Calculated properties

HSE06 run on MnRuNiAl in F-43m, (110) surface, 8.2 Å film finished: work function = 4.4 eV
r2SCAN+SOC run on La4RhGa3 in Pmm2, no. 25 finished: density of states within about 0.4 eV of the Fermi level = 0.881 states/eV per atom
LDA run on (110)-oriented ScZrRuCo surface in F-43m, no. 216, slab thickness = 11.2 Å finished: density of states within about 0.2 eV of the Fermi level = 0.785 states/eV per atom
r2SCAN run on moncheite (platinum ditelluride) finished: density of states within about 0.4 eV of the Fermi level = 0.367 states/eV per atom
PET-OMAD-S+D3(BJ) (machine-learned potential) run on ordered Ga0.5Al1.5BAs3 in P3m1, no. 156, C dopant on an As site (CAs) (site 6 of 6), 1 out of 18 finished: substitution energy = 0.9 eV
r2SCAN+rVV10 run on Ti5Ge3 in P63/mcm, no. 193, Mn dopant on a Ge site (MnGe), 1 out of 12 finished: substitution energy = 2.6 eV
HSE06 run on (010)-oriented Mn2HfWO8 surface in Cmmm, no. 65, slab thickness = 3.5 Å (remark: not the ground state) finished: ionization potential = 8.1 eV
HSE06 run on MnFe2CoNi6 in P21/m, no. 11 finished: calculated band gap = 0.0 eV
r2SCAN run on (10-10)-oriented Y3AsS2 surface in P-3m1, no. 164, slab thickness = 6.8 Å finished: surface energy = 1.2 J/m2
PET-OMAD-S (machine-learned potential) run on Ti2AlN MAX phase, Na dopant on a Ti site (NaTi), 1 out of 16 finished: substitution energy = 3.3 eV
PBEsol run on (100)-oriented PtNi8 surface in I4/mmm, no. 139, slab thickness = 3.7 Å finished: work function = 4.6 eV
HSE06 run on NbRh in P4/mmm, no. 123 finished: density of states within about 0.4 eV of the Fermi level = 0.690 states/eV per atom